When MgRu2Si (Cmcm) is calculated with r2SCAN+rVV10, the adhesion energy per unit area on MgO(001) at the r²SCAN+rVV10 level is 0.96 J m⁻², the γ_int with MgO(001) (r2SCAN+rVV10) is 2.59 J m⁻² and the wetting ratio with the (001) surface of MgO calculated using r2SCAN with rVV10 nonlocal correlation is 0.21. We ran r2SCAN+rVV10 on BeSiSb2 (I-42d) (partner: MgO(001), face: (1 0 2)) and found that its adhesion energy per unit area on MgO(001) at the r²SCAN+rVV10 level is 0.28 J m⁻², its wetting ratio with the (001) surface of MgO calculated using r2SCAN with rVV10 nonlocal correlation is 0.14 and its γ_int with MgO(001) (r2SCAN+rVV10) is 1.97 J m⁻². When Ca2LaAu3 (Cmmm) is calculated with r2SCAN+rVV10, the adhesion energy per unit area on MgO(001) at the r²SCAN+rVV10 level is 0.67 J m⁻². When La (Im-3m) (partner: MgO(001), face: (0 0 1)) is calculated with r2SCAN+rVV10, the adhesion energy per unit area on MgO(001) at the r²SCAN+rVV10 level is 0.64 J m⁻², the wetting ratio with the (001) surface of MgO calculated using r2SCAN with rVV10 nonlocal correlation is 0.41 and the γ_int with MgO(001) (r2SCAN+rVV10) is 1.41 J m⁻². We ran r2SCAN+rVV10 on Sc4GaTe3 (P2/c) and found that its adhesion energy per unit area on MgO(001) at the r²SCAN+rVV10 level is 0.73 J m⁻², its γ_int with MgO(001) (r2SCAN+rVV10) is 1.24 J m⁻² and its wetting ratio with the (001) surface of MgO calculated using r2SCAN with rVV10 nonlocal correlation is 0.51. When Al2Hf5N3 (R-3m) (partner: MgO(001), face: (0 0 1)) is calculated with r2SCAN+rVV10, the adhesion energy per unit area on MgO(001) at the r²SCAN+rVV10 level is 0.79 J m⁻² and the wetting ratio with the (001) surface of MgO calculated using r2SCAN with rVV10 nonlocal correlation is 0.16. We ran r2SCAN+rVV10 on TaPd (P4/nmm) and found that its adhesion energy per unit area on MgO(001) at the r²SCAN+rVV10 level is 0.73 J m⁻², its γ_int with MgO(001) (r2SCAN+rVV10) is 2.82 J m⁻² and its wetting ratio with the (001) surface of MgO calculated using r2SCAN with rVV10 nonlocal correlation is 0.16.